With PET-OMat-S (machine-learned potential), we obtain for Sn₂InPd (P3̄m1) (biaxial ε∥ = +1.2%, (101̄0) plane) an energy relative to the unstrained cell of 1.302 meV/atom and a mean in-plane stress, positive in tension of 0.702 GPa. Calculations on ordered Cd₀.₅Hg₀.₅Se₀.₇₅Te₀.₂₅ (Pm) (+4.5% [100]/[001] shear strain) with Stillinger-Weber (force field) yield an energy relative to the unstrained cell of 3.799 meV/atom and a shear stress of 0.916 GPa. Calculations on cubic perovskite strontium titanium oxide (+2% strain applied along the [001] axis) with PET-OMAD-S (machine-learned potential) yield an energy relative to the unstrained cell of 3.853 meV/atom and a uniaxial stress, positive in tension of 5.155 GPa. With GFN1-xTB (tight binding), we obtain for wolfram (W) (biaxial ε∥ = -0.75%, (110) plane) an energy relative to the unstrained cell of 3.540 meV/atom and a mean in-plane stress, positive in tension of -4.531 GPa. With SevenNet-l3i5 (machine-learned potential), we obtain for zinc telluride (ZnTe) (biaxial ε∥ = -2%, (110) plane) an energy relative to the unstrained cell of 6.354 meV/atom and a mean in-plane stress, positive in tension of -1.742 GPa. With PBEsol, we obtain for wurtzite aluminium antimonide (P6₃mc) (biaxial ε∥ = +2%, (101̄0) plane) an energy relative to the unstrained cell of 7.320 meV/atom and a mean in-plane stress, positive in tension of 2.087 GPa. With PBEsol, we obtain for ordered Ga₀.₅Al₀.₅As₀.₅Sb₀.₅ (R3m) (+4.5% [11̄00]/[112̄0] shear strain) an energy relative to the unstrained cell of 6.223 meV/atom and a shear stress of 1.724 GPa. With MACE-MPA-0 (machine-learned potential), we obtain for Nb₄C₃ (R3̄m) ([112̄0] axis strained by -1.5%, remaining dimensions unchanged) an energy relative to the unstrained cell of 4.062 meV/atom and a uniaxial stress, positive in tension of -7.006 GPa. With PBE, we obtain for a 2D sheet of WSeTe (ε_biax = +3% in plane) an energy relative to the unstrained cell of 21.79 meV/atom and a mean in-plane stress, positive in tension of 3.221 N/m. Calculations on Cu₂Co₃ (P3̄m1) ([0001] axis strained by +3.6%, remaining dimensions unchanged) with MEAM (force field) yield an energy relative to the unstrained cell of 12.24 meV/atom and a uniaxial stress, positive in tension of 9.158 GPa. Calculations on SiO2 (Pna21) (+2.4% uniaxial strain along [001]) with PBEsol yield an energy relative to the unstrained cell of 1.328 meV/atom and a uniaxial stress, positive in tension of 1.410 GPa. With PET-OMAD-S (machine-learned potential), we obtain for Si2CGe (P-4m2) (+2% biaxial strain in the (001) plane, other dimensions held) an energy relative to the unstrained cell of 9.437 meV/atom and a mean in-plane stress, positive in tension of 4.828 GPa.